Calculated properties

triclinic Cu10Li12Te11 (P1) was studied in r2SCAN+rVV10, where its density ρ equals 5.70 g/cm^3, its decomposition energy (negative if stable) equals 31 meV/atom and its E_coh equals 3.32 eV/atom.

Within r2SCAN, monoclinic Hf(CN2)2 (hafnium carbodiimide) (C2/c) is found to have a calculated minimum direct band gap of 3.08 eV.

orthorhombic BiNa2O6Sb (Pnn2) was studied in r2SCAN, where its shear modulus of elasticity equals 49 GPa and its Young's modulus of elasticity equals 127 GPa.

Within r2SCAN, orthorhombic AgB4Mo4Sb (C2221) is found to have a density ρ of 8.27 g/cm^3, a decomposition energy (negative if stable) of 75 meV/atom, an E_coh of 5.62 eV/atom and a Fermi-level density of states of 0.37 per eV per atom.

Within r2SCAN, Hf2N2Te (P-3m1) is found to have a density ρ of 10.42 g/cm^3, a decomposition energy (negative if stable) of 13 meV/atom, an E_coh of 6.58 eV/atom and a Fermi-level density of states of 0.10 per eV per atom.

Within r2SCAN+rVV10, rhombohedral GaNaP2Sn (R3m) is found to have a formation energy per atom of -0.40 eV/atom.

Within r2SCAN+U, triclinic Ag8F48Mn7Y (P1) is found to have an average volume per atom of 13.1 A^3/atom.

Within r2SCAN, a (10-1) slab of monoclinic AsGaRh2 (P21) (remark: on (10−1), next to Rh) is found to have a ΔE‡_diss from CH4(g) (r²SCAN) of 0.98 eV, a r2SCAN TS energy for CH4 dissociation relative to the gas-phase molecule and clean surface of 0.98 eV and a dissociative chemisorption energy of CH4 with fragments on neighbouring sites at the r²SCAN level of 0.70 eV.

tetragonal HRb2Sb (I4mm) was studied in the study of doping limits (r2SCAN+rVV10, against HSE06's band edges), where its p-type doping limit above the VBM equals 0.77 eV, its depth of the n-type pinning level below the bottom of the conduction band equals 0.08 eV and its lower of the two doping limits, each measured into the gap from its band edge equals 0.08 eV.

Within r2SCAN, a (0001) slab of trigonal H5OTi3 (P-3m1) is found to have a vacuum work function of 4.79 eV.

La8Ta6WSiO32 (P1) was studied in r2SCANh, where its formation energy per atom equals -3.44 eV/atom.

Within r2SCAN+rVV10, a (010) slab of monoclinic Ba2CsF2Hg2NaS2Se2 (C2/m) is found to have an IP of 2.72 eV.

Within r2SCAN, tetragonal BaHgSe (P4/nmm) is found to have an electronic contribution to the dielectric constant from r2SCAN of 8.29.

Within r2SCAN, rhombohedral AlMg2O6Sb (R-3) is found to have a calculated minimum direct band gap of 4.22 eV.

cubic O12Sb5Y3 (I213) was studied in HSE06, where its calculated minimum direct band gap equals 3.26 eV.

Within r2SCAN, the (11-20) surface of GdSi62P (R3m) (remark: may be polar) is found to have a surface energy γ of 1.46 J/m^2.

orthorhombic Co7Ge4 (Cmcm) was studied in r2SCAN, where its formation energy per atom equals 0.02 eV/atom.

trigonal HfO2Sc (P-3m1) was studied in r2SCAN, where its average volume per atom equals 12.7 A^3/atom.

tetragonal K2Te14Zn13 (P42/nmc) was studied in r2SCAN+rVV10, where its density ρ equals 5.41 g/cm^3, its decomposition energy (negative if stable) equals 27 meV/atom and its E_coh equals 2.62 eV/atom.

H(i) in trigonal AsGaSe (P3m1) was studied in the study of a defect in DD-RSH-CAM (with r2SCAN+rVV10's lattice and size correction), where its E_C − E_D (DD-RSH-CAM) equals 0.70 eV, its acceptor charge transition level (CTL) of the defect above E_V in DD-RSH-CAM equals 0.36 eV, its distance of the deepest charge transition level from the closer band edge, calculated with DD-RSH-CAM equals 0.36 eV and its formation energy of interstitial H⁺ with the Fermi level at the valence band maximum (DD-RSH-CAM, H2 gas reference) equals 1.35 eV.

A (111) slab of tetragonal Cs2I4Pd (P4/mmm) was studied in r2SCAN+rVV10, where its surface energy γ equals 0.16 J/m^2.

Within r2SCAN, monoclinic As4CoFe4 (Cm) is found to have a total magnetic moment per atom of 1.16 μB/atom.

monoclinic Hf26N35 (C2/m) was studied in r2SCAN, where its density ρ equals 10.53 g/cm^3, its decomposition energy (negative if stable) equals 43 meV/atom, its E_coh equals 7.28 eV/atom and its Fermi-level density of states equals 0.12 per eV per atom.

Ga(Ge) in orthorhombic BeGeN2 (Pna21) was studied in r2SCAN, against HSE06's band edges, where its ionisation energy of the Ga acceptor (E_A − E_VBM) equals 0.46 eV and its trap depth of the deepest defect level, relative to the nearest band edge equals 0.46 eV.